r²SCAN+rVV10 run on SiSeS in Cmmm finished: c-axis hole mass m_h,c = 0.45 m₀
r2SCAN meta-GGA run on Sr6TiRu2O12 in C2/m finished: c-axis hole mass m_h,c = 2.8 m₀, hole effective mass along the b axis = 34 m₀, effective hole mass m_h along the reciprocal axis a* = 43 m₀
r²SCAN+rVV10 run on LiTl2AgS4 in I-4 finished: hole effective mass in the ab plane = 0.94 m₀, c-axis hole mass m_h,c = 1.1 m₀
r2SCAN meta-GGA run on CsSrH2F in P4/mmm finished: hole effective mass in the ab plane = 0.88 m₀, c-axis hole mass m_h,c = 1.6 m₀
r2SCAN meta-GGA run on Ba2ScTaS6 in P21/c finished: hole effective mass at 4° from the normal to the ab plane = 1.4 m₀, hole band mass in a direction inclined at 4° to [100] = 1.7 m₀, hole effective mass along the b axis = 2.1 m₀
r2SCAN meta-GGA run on monoclinic YO(OH) finished: m_h* along a = 0.97 m₀, hole effective mass along the b axis = 1.4 m₀, hole effective mass perpendicular to the ab plane = 16 m₀
r²SCAN+rVV10 run on CsLaCdSe3 in Cmcm finished: m_h* along a = 1.1 m₀, hole effective mass along the b axis = 2.3 m₀, c-axis hole mass m_h,c = 7.1 m₀
r2SCAN meta-GGA run on PbSeO3 in P21/m finished: m_h* at 4° from [10−1] = 1.1 m₀, hole effective mass m_h* at 25° from the (100) normal = 1.8 m₀, hole effective mass along the b axis = 6.8 m₀
r²SCAN+U run on SrFeO3 in C2/m finished: hole effective mass m_h* at 3° from the (100) normal = 3.8 m₀, hole effective mass along the b axis = 4.0 m₀, effective mass of holes at 3° to the c-axis = 13 m₀
r2SCAN meta-GGA run on BaSnNb2O8 in C2/m finished: hole effective mass along the b axis = 1.2 m₀, effective mass of holes at 18° to the c-axis = 4.1 m₀, hole effective mass m_h* at 18° from the (100) normal = 5.0 m₀
r²SCAN+rVV10 run on C12H8CdN8S2 in P-1 finished: hole band mass in a direction inclined at 15° to [100] = 0.93 m₀, hole effective mass m_h* at 17° from the b* axis = 3.9 m₀
r²SCAN+rVV10 run on Rb2Cu2SeS in Amm2 finished: m_h* along a = 0.23 m₀, hole effective mass along the b axis = 9.5 m₀, c-axis hole mass m_h,c = 49 m₀
r²SCAN+rVV10 run on Tl3UNp2S6 in C2/m finished: hole effective mass along the b axis = 1.3 m₀, m_h* along a = 1.4 m₀, hole effective mass perpendicular to the ab plane = 15 m₀
r²SCAN+rVV10 run on BaAg2SiTe2Se2 in C2 finished: hole effective mass along the b axis = 0.28 m₀, effective mass of holes at 4° to the c-axis = 0.29 m₀, hole effective mass m_h* at 4° from the (100) normal = 0.44 m₀
r2SCAN meta-GGA run on CeCuSbH in P3m1 finished: hole effective mass in the ab plane = 1.5 m₀, c-axis hole mass m_h,c = 5.4 m₀
r²SCAN+rVV10 run on Li2Ca3Cl8 in Cmce finished: hole effective mass along the b axis = 1.2 m₀, c-axis hole mass m_h,c = 7.6 m₀, m_h* along a = 48 m₀